Calculated properties

When Sc4NiIr3 (I4/mmm) is calculated with r2SCAN, the E_f is -0.97 eV/atom. When Ti4IrGa (C2/m, #12) is calculated with r2SCAN, the E_f is -0.56 eV/atom. When Nb4Co2N (Fd-3m) is calculated with r2SCAN, the E_f is -0.53 eV/atom. We ran r2SCAN on ScMg2In (Amm2, #38) and found that its E_f is -0.25 eV/atom. When NbRu3 (I4/mmm) is calculated with r2SCAN, the E_f is -0.09 eV/atom. Measurements on Al2S3 (P61) find a formation enthalpy of -172.9 kcal/mol, or -1.5 eV/atom (298 K, combustion microbomb calorimetry). We ran r2SCAN on Al2S3 (C2/m) and found that its E_f is -1.19 eV/atom. When V4Mo3Sn (P4/mmm, #123) is calculated with r2SCAN, the E_f is -0.09 eV/atom. We ran r2SCAN+rVV10 on MgAs2Se4 (R-3m) and found that its E_f is -0.47 eV/atom. When Ca3Ag2Sn2P4 (P-3m1) is calculated with r2SCAN+rVV10, the E_f is -0.69 eV/atom. We ran r2SCAN on V2Si (Pnma) and found that its E_f is -0.49 eV/atom. When NaLi2Nb3N6 (C2/m, #12) is calculated with r2SCAN, the E_f is -1.04 eV/atom. When K4FeP2S8 (P-1) is calculated with r2SCAN+rVV10, the E_f is -0.97 eV/atom.